Calculated properties

CoRh3Sb4P4 in P1 by AM05 => calculated band gap 0.3 eV
Y₃ScGa₂Se₆ in Cm, +0.8% biaxial strain in the (100) plane by hybrid DFT (HSE06) => calculated band gap 0.0 eV